ordered SnS₁.₅Se₀.₅, isolated sheet / GGA-PBE / calculated direct band gap 1.183 eV
orthorhombic Ir₂NiAg₂Cu₇ [Pmm2, no. 25] / MACE-MPA-0 (machine-learned potential) / atomic volume 13 Å³ per atom
InGa2N3 [Cm], +3% biaxial strain in the (001) plane / HSE06@PBE / calculated VBM–CBM gap 1.7 eV
monoclinic NiAg₁₁Sn₃Sb [Pm, no. 6], biaxially strained by -2% in the (100) plane / GGA-PBEsol / mean density of states in a window of roughly ±0.4 eV centred on EF 0.317 states/eV per atom / strain energy per atom 4.790 meV atom⁻¹ / half-trace of the in-plane stress tensor (compression negative) -2.210 GPa
monoclinic SnSi₂O₆ [C2, no. 5], at the lattice parameters of GeSi₂O₆ / HSE / calculated VBM–CBM gap 5.2 eV
orthorhombic TiTaNbN₃ [Pmm2, no. 25], ε_[001] = +2%, uniaxial / PW91 / mean density of states in a window of roughly ±0.4 eV centred on EF 0.430 states/eV per atom
Zn3Se2S [Imm2] / GGA-PBE / E_form -0.7 eV/atom
hexagonal BaPt₅ [P6/mmm, no. 191], ε_biax = -1.5% in the (0001) plane, all other strains zero / LAK / mean density of states in a window of roughly ±0.2 eV centred on EF 0.588 states/eV per atom / strain energy per atom 8.585 meV atom⁻¹ / half-trace of the in-plane stress tensor (compression negative) -4.312 GPa